{"formula": "a-Co₀.₆₅Nb₀.₀₅B₀.₃", "xc": "r²SCAN", "remark": "a learned potential made the glass", "density [g/cm³]": 8.125, "mean coordination": 11.9, "mean bond length [Å]": 2.375, "formation energy [eV/atom]": -0.0525}